1. FeMg$_{2}$O$_{4}$ in Cmmm: r²SCAN+U distance to the next valence band of its spin 0.79 eV
2. AgCrH$_{6}$Rb$_{2}$ in P$\bar{3}$m1: DFT (r2SCAN) distance to the next valence band of its spin 0.00 eV
3. La$_{2}$O$_{6}$TiV in P2$_{1}$/c: r²SCAN+U distance to the next valence band of its spin 0.03 eV
4. α-Fe2O3 in R-3c: r²SCAN+U distance to the next valence band of its spin 0.15 eV
5. Rb4Mn3SnCl12 in Im-3m: r²SCAN+U+rVV10 distance to the next valence band of its spin 0.74 eV
6. Ca$_{2}$CoF$_{6}$ in P2$_{1}$/c: r²SCAN+U distance to the next valence band of its spin 0.00 eV, distance to the valence top of the other spin 0.75 eV
7. Cl$_{2}$Fe$_{2}$O in Fddd: r²SCAN+U distance to the next valence band of its spin 0.05 eV
8. Cl$_{6}$LiU in C2: r²SCAN+rVV10 distance to the next valence band of its spin 0.85 eV, distance to the valence top of the other spin 0.90 eV